Computed values

Within RPBE, a nanosheet of molybdenum rhenium sulfide (MoReS4) is found to have a work function Φ of 4.33 eV.
Within DFT (PBEsol), C2SiTi (P-4m2) is found to have a mean atomic volume of 11.6 Å^3/atom.